Computed values

gallium zinc oxide (amorphous, 5 Ga per 1 Zn), Ga atom (neighbours O at 1.81, 1.85, 1.85 and 1.94 Å; nearest metal Ga at 2.83 Å; 2.6 Å from the defect) at interstitial H (charge +1; as a hydroxyl; nearest metals Ga at 2.5 Å, Ga at 2.6 Å, Ga at 3.1 Å, Ga at 3.4 Å and Ga at 3.5 Å); LAK on r2SCAN geometries (remark: such values missed their lab check; a learned potential made the glass); ⁷¹Ga C_Q: -24.2 MHz; EFG asymmetry parameter η: 0.63
amorphous In-Ga-Zn oxide (In:Ga:Zn = 3:2:1), Ga atom (bonded to 4 O; 3.93 Å from the defect) at interstitial H (charge -1; as H on metal; nearest metals Ga at 1.5 Å, In at 2.3 Å, Ga at 3.4 Å, Ga at 3.7 Å and Zn at 3.8 Å); DFT (r2SCAN) (remark: such values missed their lab check; a learned potential made the glass; usually not the lowest form at this charge; includes a lasting rearrangement of the glass); ⁷¹Ga C_Q: 13.8 MHz; EFG asymmetry parameter η: 0.59
indium gallium oxide (amorphous, 1 In per 5 Ga), Ga atom (bonded to 5 O at 1.89 to 2.07 Å), quenched structure 7, no defects; r2SCAN with semicore states (remark: such values missed their lab check; a learned potential made the glass; the sign means little, as η is near 1); ⁷¹Ga C_Q: -11.8 MHz
amorphous multicomponent oxide with In, Ga and Zn cations in a mole ratio of 2:1:1, Ga atom (bonded to 4 O; 3.04 Å from the defect) at an O vacancy with one H 2.3 Å away (charge -1; as H on metal; the missing O was bonded to 1 In and 2 Ga; the metals nearest to the vacant site are Ga at 1.7 Å, In at 1.7 Å, Ga at 2.2 Å, Zn at 3.2 Å and In at 3.2 Å); LAK on r2SCAN geometries (remark: such values missed their lab check; a learned potential made the glass; it may ionize in a larger cell; metals trap two of the electrons, and in HSE06 such forms are almost never as stable as charge +1); ⁷¹Ga C_Q: 22.1 MHz